Calculated properties

| crystal | system | theory | remark | result |
|---|---|---|---|---|
| Co(acac)3 adsorbed on Co/Si-terminated CoSi(100) precovered with 10.2 H per nm² | 1.56 nm² cell, acac: acetylacetonate | rev-vdW-DF2 | this method missed its lab check on clean surfaces | chemisorption or physisorption energy (negative if bound) -0.70 eV |
| Pt(MeCp)Me3 adsorbed on bare Ta(110) | coverage 0.81 per nm², intact | r2SCAN+rVV10 | this method missed its lab check; partly dissociated, with a bond stretched by over 18%; at best metastable, as a reacted form is lower in r2SCAN+rVV10 | E_slab+ads − E_slab − E_ads,free -2.96 eV |
| MeOH adsorbed on GaAs(110), with one OH on each top Ga and one H on each top As | molecularly adsorbed at 0.74 per nm² | ωB97M-V//r2SCAN+rVV10 | not checked against measurements; the surface is metastable, as it has a lower form | E_slab+ads − E_slab − E_ads,free -0.70 eV |
| CO-precovered Ru(0001) (3.8 CO per nm²) with adsorbed Ru(CO)₅ | lateral cell area: 1.59 nm² | optB88-vdW//rev-vdW-DF2 | the same calculation in rev-vdW-DF2 missed its lab check on clean surfaces; a ligand is bound by another atom than usual; it may split as it lands | chemisorption or physisorption energy (negative if bound) -3.95 eV |